Q: What does r2SCAN give for Al2 Ga1 N2 P1 (space group Cm) (-1.2% (100) biaxial strain)?
A: The maximum distance from Ga to its first-shell neighbors is 2.000 angstrom and the strain perpendicular to the (100) plane is 0.671 %.

Q: What does r2SCAN give for ordered Sc0.25Ga0.25Al0.5N (space group Pm) (16 GPa)?
A: The maximum distance from Ga to its first-shell neighbors is 1.944 angstrom and the (V − V0)/V0 is -7.308 %.

Q: What does r2SCAN give for As2 Ga3 N1 (space group I-4m2) (+1.5% (001) biaxial strain) (remark: doubtful: the result may have an error that comes from the set-up or the analysis)?
A: The maximum distance from Ga to its first-shell neighbors is 2.401 angstrom.

Task: estimate the r2SCAN result for GaIn4P2As3 (space group Imm2) (+2% biaxial strain in the (001) plane).
Answer: maximum distance from Ga to its first-shell neighbors 2.512 angstrom and strain perpendicular to the (001) plane -2.113 %